GGA-PBEsol run on intermetallic Ti3CoIr2Al6 (Cmmm, #65) (remark: doubtful: it relaxed to a cell whose proportions differ from the given one's by over 8%) finished: mean density of states in a window of roughly ±0.4 eV centred on E_F = 0.665 states/eV per atom, G_VRH = 87.64 GPa, Hill Young's modulus E_H = 221.1 GPa, Γ-point frequency of the computational cell's topmost phonon branch = 378.3 cm-1, formation energy referenced to the P4/mmm phases of TiCoAl2 and TiIrAl2 = 2.403 meV atom⁻¹, Poisson's ratio (Voigt–Reuss–Hill average) = 0.262